r2SCAN meta-GGA run on BaLa₂PdO₅ [P4/mbm] finished: hole eff. mass (ab plane) = 5.8 mₑ, hole eff. mass (c direction) = 1.8 mₑ
r2SCAN meta-GGA run on Sr₅O(AsO₄)₃ [P6₃/m] finished: hole eff. mass (ab plane) = 4.2 mₑ
r2SCAN meta-GGA run on Cu₃O₂(BO₃) [P2₁/c] finished: hole eff. mass (9° from bc-plane normal) = 2.0 mₑ, b-axis hole effective mass = 2.7 mₑ, hole effective mass at 9° from the c axis = 5.3 mₑ
r2SCAN+rVV10 run on C₁₀H₁₄S₂ [C2/c] finished: hole mass along an axis tilted 18° from [101̄] = 1.1 mₑ, hole mass along an axis tilted 9° from [101] = 6.5 mₑ, b-axis hole effective mass = 6.8 mₑ
r2SCAN meta-GGA run on Sr₄BiO(PO₄)₃ [P2₁/m] finished: b-axis hole effective mass = 0.98 mₑ, hole mass 14° off the ab-plane normal = 3.0 mₑ, m_h at 14° to [100] = 7.9 mₑ
r2SCAN meta-GGA run on Pb₂YSbO₆ [C2/c] finished: hole mass along an axis tilted 6° from [101̄] = 1.3 mₑ, b-axis hole effective mass = 1.6 mₑ, hole mass along an axis tilted 6° from [101] = 1.7 mₑ
r2SCAN+U+rVV10 run on Cs₃LiV₂Cl₉ [C2/m] finished: hole mass along an axis tilted 16° from [101] = 4.1 mₑ, b-axis hole effective mass = 31 mₑ
r2SCAN+rVV10 run on Cd5TeS4 [P3m1] finished: hole eff. mass (ab plane) = 0.49 mₑ